First-principles data

ZnSnF4 in P1 was studied in r2SCAN, where its first-neighbor distance r(Zn–F) equals 1.94 Å and its first-neighbor distance r(Sn–F) equals 2.07 Å. Within r²SCAN+rVV10, TcC4H6S4 in C2/m is found to have a first-neighbor distance r(C–H) of 1.09 Å, a first-neighbor distance r(C–S) of 1.71 Å and a first-neighbor distance r(Tc–S) of 2.30 Å. CsCl-type YbMg was studied in r2SCAN, where its first-neighbor distance r(Yb–Mg) equals 3.34 Å. Within r2SCAN, tetragonal CaAu4Al8Si in I4/mmm is found to have a first-neighbor distance r(Au–Si) of 2.46 Å, a first-neighbor distance r(Al–Si) of 2.58 Å, a first-neighbor distance r(Au–Al) of 2.59 Å and a first-neighbor distance r(Ca–Au) of 3.24 Å. Sr2MgPd4Ge3 in P-4m2 was studied in r2SCAN, where its first-neighbor distance r(Pd–Ge) equals 2.53 Å, its first-neighbor distance r(Mg–Pd) equals 2.62 Å and its first-neighbor distance r(Sr–Pd) equals 3.33 Å. tetragonal SrCuAg in I-4m2 was studied in r2SCAN, where its distance between nearest copper atoms equals 2.38 Å, its first-neighbor distance r(Cu–Ag) equals 2.57 Å, its first-neighbor distance r(Sr–Cu) equals 3.29 Å and its first-neighbor distance r(Sr–Ag) equals 3.36 Å. hexagonal Sc4ZnSnN2 in P-6m2 was studied in r2SCAN, where its first-neighbor distance r(Sc–N) equals 2.20 Å, its first-neighbor distance r(Sc–Zn) equals 2.92 Å and its first-neighbor distance r(Sc–Sn) equals 3.08 Å. γ-cadmium hydroxide was studied in r2SCAN, where its first-neighbor distance r(O–H) equals 0.96 Å and its first-neighbor distance r(Cd–O) equals 2.25 Å. Within r2SCAN, monoclinic VMnFe4 in P2/c is found to have a distance between nearest iron atoms of 2.46 Å, a first-neighbor distance r(V–Fe) of 2.50 Å and a first-neighbor distance r(Mn–Fe) of 2.53 Å. Within r2SCAN, tetragonal Ti3CrIr2 in P4/mmm is found to have a first-neighbor distance r(Ti–Cr) of 2.60 Å and a first-neighbor distance r(Ti–Ir) of 2.66 Å. rhombohedral K4U3ZrS8 in R-3m was studied in r²SCAN+rVV10, where its first-neighbor distance r(Zr–S) equals 2.67 Å, its first-neighbor distance r(U–S) equals 2.80 Å and its first-neighbor distance r(K–S) equals 3.11 Å. trigonal CsSrBiBr6 in P312 was studied in r²SCAN+rVV10, where its first-neighbor distance r(Bi–Br) equals 2.87 Å, its first-neighbor distance r(Sr–Br) equals 3.04 Å and its first-neighbor distance r(Cs–Br) equals 3.56 Å. rhombohedral BiIn2CrO6 in R3 was studied in r²SCAN+U, where its first-neighbor distance r(Cr–O) equals 2.01 Å, its first-neighbor distance r(In–O) equals 2.13 Å and its first-neighbor distance r(Bi–O) equals 2.28 Å. Na4TlF5 in C2/m was studied in r2SCAN, where its first-neighbor distance r(Na–F) equals 2.23 Å and its first-neighbor distance r(Tl–F) equals 2.67 Å. Within r²SCAN+rVV10, trigonal RbPbBiBr6 in P-31c is found to have a first-neighbor distance r(Bi–Br) of 2.87 Å, a first-neighbor distance r(Pb–Br) of 3.03 Å and a first-neighbor distance r(Rb–Br) of 3.38 Å. Within r2SCAN, Mo2RhIr5 in Amm2 is found to have a distance between nearest iridium atoms of 2.70 Å, a first-neighbor distance r(Mo–Ir) of 2.70 Å, a first-neighbor distance r(Mo–Rh) of 2.70 Å and a first-neighbor distance r(Rh–Ir) of 2.70 Å. rhombohedral CaAu2Ga in R-3m was studied in r2SCAN, where its first-neighbor distance r(Au–Ga) equals 2.68 Å and its first-neighbor distance r(Ca–Au) equals 3.12 Å. Within r²SCAN+rVV10, orthorhombic Sr2Pd2Bi in Immm is found to have a distance between nearest palladium atoms of 2.71 Å, a first-neighbor distance r(Pd–Bi) of 2.88 Å and a first-neighbor distance r(Sr–Pd) of 3.17 Å. tetragonal RbGa3 in I-4m2 was studied in r2SCAN, where its distance between nearest gallium atoms equals 2.43 Å, its first-neighbor distance r(Rb–Ga) equals 3.59 Å and its distance between nearest rubidium atoms equals 3.65 Å. Ag6ZnGa2 in C2/m was studied in r2SCAN, where its first-neighbor distance r(Ag–Zn) equals 2.68 Å and its first-neighbor distance r(Ag–Ga) equals 2.69 Å. trigonal LiBiMnBr6 in P-31c was studied in r²SCAN+U+rVV10, where its first-neighbor distance r(Mn–Br) equals 2.70 Å, its first-neighbor distance r(Li–Br) equals 2.79 Å and its first-neighbor distance r(Bi–Br) equals 2.86 Å. tetragonal CaCu2Zn2 in I4/mmm was studied in r2SCAN, where its first-neighbor distance r(Cu–Zn) equals 2.40 Å and its first-neighbor distance r(Ca–Cu) equals 3.17 Å. orthorhombic Pt2ZrSi in Cmcm was studied in r2SCAN, where its first-neighbor distance r(Pt–Si) equals 2.44 Å and its first-neighbor distance r(Zr–Si) equals 2.74 Å. AgCuI2Br6 in P-1 was studied in r²SCAN+rVV10, where its first-neighbor distance r(Cu–Br) equals 2.42 Å, its first-neighbor distance r(Ag–Br) equals 2.59 Å and its first-neighbor distance r(I–Br) equals 2.65 Å.